formula  space group  method  calculated electronic band gap [eV]  measured
Cu2InAlS4  I-4  DD-r²SCANH with spin-orbit coupling  2.3  -
ZnBe2S3  Cc  HSE06  4.1  -
cubic BaF2  Fm-3m  HSE06  8.8  band gap = 11.0 eV (cubic fluorite)
Tl4Y7UCl28  P1  HSE06  2.5  -
GdCuGe24Si32P5H  P1  HSE06  0.5  -
Zr6GeTa2O18  C2/c  HSE06  3.5  -
ZnGeO3  C2/c  HSE06  3.9  -
Ra2GeO4  Pnma  HSE06  5.2  -